Simulation summary

[r2SCAN] InP (F-43m) with Si on 6.25% of the In sites (1.2×10²¹ cm⁻³), periodic array of neutral dopants, at the undoped r2SCAN+rVV10 lattice, no spin-orbit coupling (remark: not checked against measurements; the sampled k-points may miss some valleys): ε_F − ε_c for the undoped host with a jellium background at matched electron concentration = 1.031 eV
[ωB97M-V//ωB97X-D3(BJ)] gas-phase dissociation SnCl3(NHtBu)⁻ → SnCl2(NHtBu) + Cl⁻ (remark: not checked against measurements): dissociation energy at 0 K = 1.94 eV
[r2SCAN+rVV10] amorphous HfO2 with 6.7×10¹⁴ OH/cm², butanethiol adsorbed, 1.19 nm² cell (remark: one patch of a glass that a learned potential made): Δμ per cell on adsorption (positive for positive end outward) = 0.09 e Å, zero-point vibrational energy correction to E_ads = 0.05 eV, harmonic entropy change of adsorption, ΔS_ads(250 °C, 1 bar) = -186 J/(mol K)
[rev-vdW-DF2 on r2SCAN+rVV10 geometries] B- and P-doped silica glass with B:P:Si = 3:2:14 (simulated as Si28B6P4O75), reaction P-O + H2O → P-OH + H-O of one molecule with one P-O bond, at one 1.58 Å bond picked for a low transition state, with the attacked P bonded to 4 O, and the leaving O to 1 P and 1 Si at an angle of 131° to the bond (remark: barely checked against measurements; the glass is a bond-switching model; other bonds change too; probably about 0.2 eV too low, to judge by coupled cluster on molecules; the highest of 3 saddles; the H passes by way of another atom; a higher saddle may lie on the way): relative TS energy ΔE_TS (w.r.t. the gas-phase reactant and guest-free glass) = 0.74 eV
[HSE06 + a hydrogenic model with r2SCAN's band mass] α-OSn (P4/nmm), arsenic interstitial (As_i) (remark: an unsure finite-size correction; a lower state may be missing; this method missed its lab check): (0/-) acceptor level above the valence band = 0.11 eV, (0/-) acceptor level below the conduction band = 0.23 eV
[HSE06-D3//r2SCAN+rVV10] ZrCp(NMe2)3 adsorbed on bare AlN(10-10), coverage 0.59 per nm², reacted: split into ZrC9H17N2 (on Al and N) and C2H6N (on Al), 1 Zr-N bond opened (remark: not checked against measurements; other products may be lower): reactive adsorption energy E_ads vs. gas-phase adsorbate (more negative = stronger binding) = -5.84 eV
[HSE06] bixbyite In2O3 (Ia-3), interstitial Ca, in the lowest form on its migration path (remark: not checked against measurements): V_rel (q = +2, E_F = VBM) = 15.9 Å^3, relaxation volume in charge state +2 with the Fermi level at the conduction band minimum = 27.8 Å^3
[r2SCAN+rVV10] Hf0.5Zr0.5O2:Mg (3.12 cat%) in the monoclinic P21/c phase with compensating V_O on 1.56% of sites, clamped to the polar phase's (001) plane at +2% biaxial strain, in its own lowest orientation, one quasi-random Zr16Hf15MgO63 cell: average Bader charge of Mg = 1.77 e, average Bader charge of Hf = 2.72 e, average Bader charge of Zr = 2.68 e, average Bader charge of O = -1.36 e